Computed values

PBEsol+DMFT gives WNb (I4_1/amd, no. 141) a largest lasting magnetic moment of any d shell in the paramagnetic regime of 0.064 Bohr magnetons, an instantaneous d-shell moment (maximum over sites) of 1.710 Bohr magnetons and a quasiparticle mass enhancement of 1.052.

r²SCAN predicts that Cd2Mg3S3Se2 (Imm2) has an enthalpy of formation of -1.26 eV/atom.